Calculated properties

At the r2SCAN level, Be diffusion along the coincidence interface of Rh(111) with O-terminated α-quartz SiO2(0001) (matched at 13:4 surface cells, rotated by 13.9°, SiO2 strained by -1.5% and -1.5%) (remark: this method missed its lab check; an idealized interface) shows a Be interstitial(cy) migration barrier along [-101] of 1.48 eV and a Be interstitial(cy) migration barrier along [1-21] of 1.48 eV.